{"compound": "ZrGe2SiO8", "space_group": "C2", "method": "GGA-PBEsol", "formation energy per atom [eV atom⁻¹]": -2.3}
{"compound": "Ca₆SnSiN₂", "space_group": "#225", "method": "MACE-MPA-0 (machine-learned potential)", "longitudinal wave speed cL in a polycrystal [km s⁻¹]": 5.538, "transverse elastic wave velocity in the polycrystal [km s⁻¹]": 3.320, "Debye temperature derived from elastic moduli [K]": 378.2}
{"compound": "In₅GaSe₆", "system": "nanosheet", "method": "LDA", "remark": "doubtful", "E_vac − E_VBM [eV]": 6.1}
{"compound": "Bi₂Sb₂S₃Te₃", "space_group": "#8", "system": "-0.75% [010] uniaxial strain", "method": "LDA", "remark": "doubtful: the gap is so narrow that the bands may be crossed or inverted", "calculated lowest direct bandgap [eV]": 0.087}